Computed values

r2SCAN run on AuP3 (Pmmn) finished: mean interband ε2 from 800 to 2500 nm = 16